Simulation summary

compound & space group & case & theory & remark & top zone-centre optical mode [cm-1] \\
\hline
tin silicide (SnSi₅) & P2/m, no. 10 & - & PBEsol & without LO-TO splitting & 489 \\
BSiSbN4 & R3 & - & PBEsol & without LO-TO splitting & 1220 \\
WIr5 & Cmmm & - & r2SCAN & without LO-TO splitting & 214 \\
LaY₂NC₂ & P3̄m1, no. 164 & +2% biaxial strain in the (0001) plane & PBEsol & without LO-TO splitting & 442 \\
magnesium yttrium hafnium oxide (MgY₂HfO₆) & R3̄, no. 148 & on the lattice of MgLa2HfO6 & MACE-MPA-0 (machine-learned potential) & without LO-TO splitting & 627 \\
intermetallic YZrAl₄ & F4̄3m, no. 216 & - & LDA & without LO-TO splitting & 444 \\
cesium lutetium gallium fluoride (CsLuGaF₇) & Amm2, no. 38 & - & r2SCAN & without LO-TO splitting & 566 \\
gold cadmium aluminum selenide (AuCd₂AlSe₄) & I4̄2m, no. 121 & on the lattice of AgCd2AlSe4 & PET-MAD-S 1.6 (machine-learned potential) & without LO-TO splitting & 339 \\
intermetallic HfIrPtAu & Pmmm, no. 47 & - & optB88-vdW & without LO-TO splitting & 170 \\
intermetallic PdAu₂Zn₂ & R3̄m, no. 166 & at 6 GPa & HSE06 & without LO-TO splitting & 191 \\
intermetallic TaNbWMo & I4/mmm, no. 139 & -0.5% biaxial strain in the (001) plane & r2SCAN & without LO-TO splitting & 251 \\
AgLiHgSiSe₄ & I4̄, no. 82 & - & PBEsol & without LO-TO splitting & 416 \\